Relaxed structures from a DFT study of N on P's site at the B core of the 30° Shockley partial in BP (F-43m)

They can include metastable forms and reference structures, such as a clean host or a free molecule. Learned potentials proposed many of the starting structures, and made any amorphous part.

The defect in the dipole's cell (B288NP287, charge +1), relaxed in r2SCAN:
576
Lattice="17.1489 -15.7539 0.7958 16.2748 15.7539 -0.6512 0 0 12.8304" pbc="T T T"
P 10.002 7.545 -0.246
B 11.875 8.191 -0.156
B 22.996 8.187 -0.196
P 13.77 4.909 -0.102
P 19.338 4.907 -0.081
B 15.625 5.56 -0.082
B 21.176 5.567 -0.122
P 15.607 7.525 -0.096
P 21.157 7.522 -0.135
B 17.461 8.174 -0.092
P 17.466 10.139 -0.071
P 11.89 10.168 -0.137
B 13.765 10.807 -0.08
B 19.317 10.788 -0.089
P 17.548 2.287 -0.011
B 13.819 2.944 -0.047
B 19.384 2.945 -0.034
P 13.811 12.774 -0.015
P 19.341 12.752 -0.037
B 15.684 13.429 0.008
P 10.335 -0.366 0.147
P 15.796 -0.333 0.088
B 12.129 0.315 0.076
B 17.628 0.323 0.071
B 10.368 -2.344 0.243
B 21.467 -2.28 0.218
B 23.338 0.289 0.219
P 23.42 -5.535 0.365
B 8.579 -5.028 0.378
P 8.58 -3.116 0.374
P 25.274 -2.791 0.422
P 6.72 -5.63 0.468
B 25.272 -4.824 0.47
B 4.904 -2.349 0.571
B 27.204 -2.255 0.72
P 4.955 -0.353 0.703
B 3.172 0.333 0.785
P 32.956 -0.337 0.924
B 31.137 0.333 0.969
P 3.361 2.311 0.958
B 5.262 2.954 1.032
P 27.28 -0.295 1.079
P 5.304 4.926 1.102
B 27.573 2.983 1.23
P 27.604 4.941 1.259
B 7.186 5.556 1.257
B 9.066 8.222 1.323
P 9.144 2.242 1.431
P 25.724 2.342 1.408
P 10.961 4.905 1.424
B 23.936 5.607 1.374
P 23.924 7.546 1.381
B 11.002 2.931 1.49
B 22.147 2.969 1.511
P 16.561 4.905 1.532
P 22.108 4.924 1.469
B 12.824 5.562 1.482
B 18.407 5.558 1.522
P 12.811 7.535 1.464
P 18.387 7.519 1.509
B 14.676 8.181 1.503
B 20.233 8.17 1.481
P 20.231 10.126 1.497
P 14.687 10.15 1.526
B 16.549 10.799 1.542
P 7.673 -0.541 1.597
B 20.407 0.326 1.647
P 14.765 2.287 1.583
P 20.323 2.292 1.568
B 16.609 2.942 1.58
P 16.588 12.766 1.601
B 18.445 13.424 1.593
B 16.82 -12.771 1.746
P 13.028 -0.342 1.714
P 18.578 -0.332 1.677
N 24.064 -0.271 1.708
B 9.384 0.292 1.717
B 14.86 0.323 1.683
P 14.963 -13.436 1.755
P 16.867 -10.805 1.808
B 18.73 -10.15 1.825
P 18.75 -8.179 1.85
B 15.033 -7.536 1.845
P 15.02 -5.573 1.835
B 16.866 -4.916 1.824
P 11.29 -2.98 1.849
P 16.824 -2.952 1.778
B 13.114 -2.306 1.79
B 18.667 -2.295 1.776
B 13.176 -10.155 1.854
P 13.186 -8.194 1.873
B 20.616 -7.521 1.891
P 20.615 -5.541 1.874
B 11.321 -4.94 1.888
B 22.487 -4.862 1.932
P 22.444 -2.866 1.858
B 24.244 -1.957 1.871
P 24.352 -8.204 2.03
B 9.499 -7.566 1.969
P 9.491 -5.623 1.975
B 7.649 -2.438 1.965
B 25.519 0.421 1.985
P 26.226 -5.535 2.096
B 5.799 -4.983 2.095
P 5.81 -3.038 2.126
B 28.111 -4.917 2.249
P 28.146 -2.946 2.318
B 6.026 0.296 2.277
B 30.044 -2.313 2.387
P 2.262 -0.342 2.371
B 0.443 0.332 2.416
P 30.205 -0.332 2.545
B 28.41 0.34 2.616
P 6.213 2.261 2.628
P 28.502 2.324 2.778
B 8.13 2.87 2.942
P 8.131 4.874 2.904
B 26.698 5.61 2.882
B 23.214 0.264 3.03
B 24.841 3.11 2.969
P 24.842 5.009 2.97
B 10.003 5.553 2.993
P 10.002 7.546 2.96
B 23.003 8.178 3.012
P 11.961 2.278 3.142
P 23.082 2.291 3.082
P 13.768 4.908 3.106
P 19.343 4.905 3.125
B 15.623 5.559 3.126
B 21.182 5.564 3.083
P 15.607 7.525 3.112
P 21.16 7.52 3.073
B 11.874 8.192 3.052
B 17.462 8.175 3.116
P 17.469 10.141 3.136
P 11.887 10.171 3.072
B 13.762 10.809 3.13
B 19.322 10.791 3.118
P 21.355 -0.325 3.243
P 17.554 2.287 3.195
B 13.814 2.941 3.163
B 19.391 2.943 3.169
P 13.803 12.778 3.196
P 19.356 12.757 3.167
B 15.675 13.43 3.218
P 17.723 -13.437 3.339
P 15.812 -0.332 3.293
B 12.07 0.314 3.306
B 17.646 0.323 3.272
B 14.064 -12.767 3.382
B 19.597 -12.774 3.363
P 14.097 -10.806 3.439
P 19.65 -10.807 3.429
B 15.947 -10.15 3.421
P 15.961 -8.186 3.444
B 17.814 -7.531 3.449
P 17.804 -5.567 3.437
B 14.091 -4.921 3.438
P 14.052 -2.959 3.396
P 19.614 -2.948 3.404
B 15.887 -2.297 3.371
B 21.457 -2.279 3.422
P 10.234 -0.373 3.376
B 21.525 -10.161 3.489
P 10.428 -8.205 3.548
P 21.548 -8.182 3.509
B 12.266 -7.54 3.488
P 12.254 -5.585 3.48
B 19.657 -4.911 3.458
B 10.353 -2.33 3.455
B 23.418 -7.526 3.599
P 23.426 -5.532 3.566
B 8.555 -4.963 3.592
B 25.288 -4.834 3.639
P 8.54 -3.002 3.59
P 25.302 -2.81 3.589
P 6.718 -5.626 3.677
B 4.937 -2.351 3.776
B 25.75 0.499 3.85
B 27.232 -2.257 3.918
P 5.075 -0.372 3.884
B 3.244 0.323 3.963
P 32.928 -0.336 4.147
P 27.45 -0.295 4.178
B 31.1 0.335 4.193
P 3.374 2.305 4.157
B 5.269 2.945 4.228
P 5.309 4.922 4.304
B 27.604 3.018 4.405
P 25.781 2.369 4.467
P 27.62 4.96 4.458
B 7.189 5.555 4.461
B 9.065 8.225 4.528
P 9.118 2.232 4.647
P 10.955 4.899 4.633
B 23.938 5.6 4.605
P 23.925 7.542 4.604
P 24.172 -0.296 4.745
B 10.989 2.923 4.7
B 22.156 2.93 4.709
P 16.562 4.905 4.738
P 22.115 4.903 4.673
B 12.821 5.558 4.69
B 18.409 5.556 4.728
P 12.811 7.532 4.67
P 18.387 7.517 4.716
B 14.676 8.179 4.71
B 20.232 8.167 4.688
P 14.688 10.148 4.732
P 20.229 10.122 4.707
B 16.55 10.799 4.748
P 14.769 2.287 4.787
P 20.326 2.288 4.778
B 16.612 2.941 4.786
P 16.592 12.766 4.803
B 18.45 13.423 4.794
P 13.046 -0.341 4.903
P 18.592 -0.331 4.888
B 14.871 0.323 4.878
B 20.434 0.33 4.856
P 14.954 -13.435 4.968
B 16.814 -12.772 4.958
P 16.863 -10.807 5.016
B 18.725 -10.152 5.033
P 15.022 -5.57 5.043
B 16.868 -4.914 5.032
P 11.293 -2.981 5.049
P 16.826 -2.95 4.987
B 13.118 -2.306 4.992
B 18.67 -2.294 4.985
B 9.276 0.281 4.986
B 13.185 -10.143 5.059
P 13.191 -8.187 5.081
P 18.745 -8.184 5.057
B 15.036 -7.531 5.053
B 20.609 -7.531 5.098
P 20.606 -5.559 5.08
B 11.323 -4.941 5.089
B 22.469 -4.894 5.136
P 22.445 -2.92 5.067
B 24.312 -2.23 5.122
P 24.353 -8.203 5.235
B 9.499 -7.569 5.165
P 9.493 -5.627 5.163
P 26.225 -5.528 5.3
B 5.794 -4.988 5.307
B 7.623 -2.431 5.262
P 5.797 -3.046 5.352
B 28.107 -4.911 5.461
P 28.142 -2.935 5.535
B 5.911 0.314 5.55
B 30.035 -2.307 5.605
P 2.289 -0.343 5.554
B 0.468 0.332 5.602
P 7.613 -0.537 5.665
P 30.144 -0.323 5.787
P 6.187 2.274 5.849
B 28.295 0.363 5.866
P 28.462 2.336 5.991
P 8.126 4.878 6.114
B 26.705 5.601 6.09
B 8.12 2.879 6.153
B 24.903 2.949 6.175
P 24.875 4.924 6.175
B 10.001 5.554 6.2
P 10.002 7.546 6.166
B 22.997 8.183 6.218
P 11.971 2.279 6.346
P 23.085 2.3 6.317
P 13.77 4.909 6.313
P 19.341 4.903 6.332
B 15.626 5.559 6.334
B 21.182 5.554 6.286
P 15.607 7.525 6.32
P 21.16 7.514 6.277
B 11.875 8.19 6.258
B 17.462 8.174 6.324
P 17.466 10.138 6.345
P 11.89 10.167 6.276
B 13.765 10.807 6.335
B 19.317 10.787 6.327
B 23.222 0.351 6.394
P 17.552 2.286 6.402
B 13.82 2.943 6.369
B 19.389 2.942 6.376
P 13.813 12.775 6.399
P 19.34 12.752 6.378
B 15.686 13.43 6.422
P 17.731 -13.438 6.542
P 15.805 -0.333 6.5
P 21.384 -0.322 6.473
B 12.13 0.315 6.492
B 17.642 0.322 6.479
B 14.046 -12.77 6.594
B 19.603 -12.778 6.565
P 14.092 -10.806 6.648
P 19.652 -10.811 6.634
B 15.945 -10.151 6.629
P 17.805 -5.566 6.644
B 14.089 -4.92 6.647
P 14.049 -2.957 6.604
P 19.623 -2.945 6.61
B 15.885 -2.297 6.579
B 21.475 -2.283 6.629
P 10.336 -0.367 6.562
B 21.526 -10.167 6.695
P 15.961 -8.186 6.652
P 21.546 -8.189 6.716
B 12.265 -7.541 6.696
B 17.815 -7.532 6.657
P 12.25 -5.584 6.688
B 19.66 -4.911 6.665
B 10.368 -2.344 6.658
P 10.423 -8.203 6.756
B 23.416 -7.535 6.808
P 23.419 -5.546 6.777
B 8.579 -5.029 6.793
P 8.58 -3.116 6.789
P 25.293 -2.861 6.827
P 6.72 -5.633 6.883
B 25.289 -4.861 6.867
B 4.904 -2.349 6.986
B 27.208 -2.254 7.142
P 4.954 -0.353 7.117
B 3.17 0.333 7.199
P 32.959 -0.336 7.336
B 31.142 0.336 7.38
P 3.36 2.311 7.373
B 5.261 2.953 7.447
P 27.362 -0.286 7.503
P 5.303 4.924 7.518
B 27.598 3.021 7.645
P 27.62 4.962 7.675
B 7.186 5.554 7.672
B 9.067 8.216 7.74
P 9.144 2.243 7.846
P 25.769 2.387 7.831
P 10.96 4.907 7.839
B 23.939 5.601 7.789
P 23.926 7.542 7.795
B 11.002 2.933 7.906
B 22.15 2.956 7.926
P 16.563 4.904 7.947
P 22.111 4.915 7.884
B 12.824 5.562 7.897
B 18.411 5.555 7.936
P 12.811 7.534 7.879
P 18.388 7.516 7.924
B 14.675 8.181 7.918
B 20.235 8.163 7.895
P 20.233 10.122 7.911
P 14.687 10.15 7.941
P 7.673 -0.542 8.013
P 14.768 2.287 7.998
P 20.324 2.291 7.985
B 16.614 2.94 7.995
B 16.549 10.799 7.958
P 16.589 12.766 8.016
B 18.445 13.424 8.008
P 13.033 -0.342 8.129
P 18.588 -0.331 8.094
P 24.08 -0.281 8.102
B 9.384 0.293 8.132
B 14.868 0.323 8.098
B 20.42 0.329 8.067
P 14.964 -13.434 8.17
B 16.82 -12.772 8.16
P 16.866 -10.807 8.223
B 18.727 -10.154 8.24
P 15.023 -5.57 8.25
B 16.869 -4.914 8.24
P 16.828 -2.95 8.194
B 13.116 -2.306 8.206
B 18.673 -2.294 8.192
B 13.186 -10.142 8.27
P 13.192 -8.186 8.289
P 18.746 -8.186 8.265
B 15.037 -7.531 8.26
B 20.608 -7.534 8.305
P 20.603 -5.563 8.289
B 11.322 -4.94 8.303
B 22.463 -4.9 8.348
P 11.29 -2.98 8.265
P 22.434 -2.929 8.283
B 24.287 -2.235 8.345
P 24.352 -8.207 8.446
B 9.5 -7.567 8.384
P 9.492 -5.624 8.39
B 7.649 -2.438 8.379
B 25.764 0.53 8.416
P 26.231 -5.547 8.513
B 5.799 -4.985 8.509
P 5.81 -3.039 8.541
B 28.114 -4.921 8.665
P 28.154 -2.949 8.734
B 6.025 0.296 8.692
B 30.053 -2.314 8.806
P 2.262 -0.342 8.786
B 0.443 0.332 8.832
P 30.241 -0.335 8.97
B 28.463 0.337 9.048
P 6.212 2.261 9.043
P 28.512 2.33 9.195
P 8.131 4.874 9.32
B 26.701 5.613 9.3
B 8.13 2.87 9.357
B 24.843 3.111 9.399
P 24.843 5.011 9.391
B 10.003 5.555 9.411
P 10.001 7.549 9.38
B 23.003 8.177 9.426
P 23.064 2.326 9.543
P 13.768 4.908 9.521
P 19.344 4.903 9.542
B 15.624 5.559 9.541
B 21.186 5.556 9.503
P 15.607 7.525 9.526
P 21.162 7.515 9.49
B 11.874 8.192 9.468
B 17.462 8.175 9.53
P 11.888 10.169 9.489
B 13.762 10.808 9.547
B 19.323 10.79 9.532
P 11.962 2.278 9.557
P 17.558 2.287 9.612
B 13.815 2.941 9.577
B 19.394 2.941 9.589
P 17.469 10.14 9.551
P 13.807 12.776 9.614
P 19.357 12.756 9.582
B 15.678 13.43 9.636
P 15.819 -0.332 9.711
P 21.322 -0.318 9.714
B 12.071 0.315 9.72
B 17.658 0.324 9.694
B 23.11 0.356 9.682
P 17.723 -13.438 9.755
B 14.071 -12.763 9.8
B 19.596 -12.775 9.779
P 19.649 -10.809 9.845
B 15.95 -10.148 9.837
P 14.053 -2.958 9.811
P 19.618 -2.947 9.822
B 15.889 -2.296 9.786
B 21.466 -2.28 9.845
P 10.234 -0.373 9.791
P 14.102 -10.802 9.855
B 21.523 -10.164 9.905
P 15.962 -8.184 9.86
P 21.545 -8.188 9.926
B 12.268 -7.538 9.904
B 17.815 -7.531 9.865
P 12.255 -5.583 9.896
P 17.804 -5.566 9.853
B 14.093 -4.919 9.854
B 19.658 -4.912 9.874
B 10.353 -2.33 9.87
P 10.428 -8.203 9.965
B 23.416 -7.534 10.017
P 23.421 -5.546 9.985
B 8.555 -4.964 10.007
P 8.54 -3.002 10.005
P 25.306 -2.87 10.025
P 6.718 -5.627 10.091
B 25.293 -4.864 10.071
B 4.937 -2.351 10.191
B 27.234 -2.267 10.33
P 5.075 -0.372 10.3
B 25.805 0.525 10.307
B 3.244 0.323 10.379
P 27.483 -0.302 10.6
P 32.936 -0.337 10.569
B 31.113 0.333 10.62
P 3.374 2.305 10.573
B 5.269 2.945 10.644
P 5.308 4.922 10.721
B 27.614 3.025 10.825
P 25.793 2.386 10.899
P 27.625 4.964 10.875
B 7.189 5.555 10.878
P 10.955 4.899 11.049
B 23.936 5.606 11.025
P 23.924 7.546 11.02
B 9.063 8.229 10.954
P 9.118 2.233 11.063
B 10.99 2.923 11.115
P 22.112 4.91 11.11
B 12.821 5.558 11.105
B 18.408 5.557 11.143
P 12.811 7.531 11.086
P 18.387 7.517 11.131
B 14.676 8.179 11.126
B 20.232 8.168 11.102
P 14.689 10.148 11.148
P 20.228 10.123 11.121
P 14.769 2.288 11.202
P 20.325 2.29 11.207
B 16.612 2.942 11.201
B 22.152 2.939 11.161
P 16.562 4.905 11.154
B 16.551 10.798 11.164
P 16.593 12.765 11.22
B 18.451 13.423 11.21
P 13.046 -0.341 11.318
P 18.591 -0.33 11.329
P 24.215 -0.274 11.267
B 14.871 0.323 11.293
B 20.431 0.332 11.314
P 14.957 -13.436 11.386
B 16.816 -12.772 11.375
P 16.864 -10.806 11.433
B 18.726 -10.152 11.45
B 16.868 -4.913 11.449
P 16.825 -2.949 11.403
B 13.118 -2.306 11.407
B 18.669 -2.294 11.404
B 9.276 0.281 11.401
B 13.189 -10.14 11.475
P 13.193 -8.185 11.497
P 18.746 -8.183 11.473
B 15.037 -7.53 11.469
B 20.61 -7.53 11.514
P 15.023 -5.569 11.459
P 20.606 -5.558 11.497
B 11.323 -4.941 11.505
P 11.293 -2.981 11.464
P 22.446 -2.917 11.489
B 24.317 -2.225 11.534
B 9.499 -7.568 11.582
P 9.493 -5.626 11.579
B 22.469 -4.892 11.554
P 24.352 -8.204 11.654
P 26.22 -5.522 11.733
B 5.794 -4.988 11.721
B 7.623 -2.431 11.677
P 5.797 -3.046 11.767
B 28.107 -4.913 11.878
P 28.142 -2.94 11.95
B 30.036 -2.31 12.021
P 2.291 -0.343 11.972
B 0.471 0.332 12.023
B 5.911 0.314 11.965
P 7.613 -0.537 12.08
P 30.144 -0.328 12.212
B 28.29 0.348 12.292
P 6.188 2.273 12.265
P 28.46 2.323 12.408
P 8.127 4.877 12.53
B 26.703 5.601 12.505
B 8.12 2.879 12.569
B 24.901 2.966 12.596
P 24.872 4.933 12.592
B 10.002 5.554 12.617
P 11.97 2.279 12.761
P 23.104 2.278 12.777
P 21.427 -0.327 12.935
P 17.733 -13.437 12.959
B 14.044 -12.774 13.012
B 19.604 -12.777 12.981
P 19.653 -10.809 13.05
B 15.944 -10.152 13.046
P 14.047 -2.958 13.019
P 19.618 -2.944 13.025
B 15.882 -2.297 12.994
P 14.091 -10.809 13.064
B 21.527 -10.164 13.111
P 15.96 -8.187 13.068
P 21.548 -8.185 13.133
B 12.264 -7.541 13.112
B 17.815 -7.531 13.073
P 12.249 -5.584 13.104
P 17.806 -5.565 13.061
B 14.088 -4.92 13.062
B 19.661 -4.908 13.081
P 10.423 -8.203 13.173
B 23.417 -7.529 13.226
